First-principles data

We ran DFT-PBEsol on intermetallic Ni<sub>4</sub>Zn<sub>3</sub>Ga [#139] and found that its G is 69 GPa and its modulus of elasticity is 182 GPa.